Simulation summary

amorphous SiO<sub>2</sub> with 4.1 F atoms/nm², Cl atom (bonded to Si of the surface) of reacted MoOCl4 (split into Cl3MoO (on O) and Cl (on Si)), coverage 0.69 per nm²
functional: HSE06 ΔSCF on r2SCAN+rVV10 geometries
remark: its lab check passed, but had no case like this; one small patch, and a learned potential made the glass; the surface is metastable, as it has a lower form; other products may be lower
core-level Cl 2p3/2 binding energy (from the vacuum level of the adsorbate-free surface, calibrated to one measured line): 206.07 eV

0.25 ML O(hcp)/Ru(0001)-(2×2), Cl atom (bonded to H, and to Ru of the surface; donating an H bond to O) of intact adsorbed HCl, coverage 0.99 per nm²
functional: r2SCAN ΔSCF on r2SCAN+rVV10 geometries
remark: at best metastable, as a reacted form is lower
core-level Cl 2p3/2 binding energy (from the Fermi level, calibrated to one measured line): 200.36 eV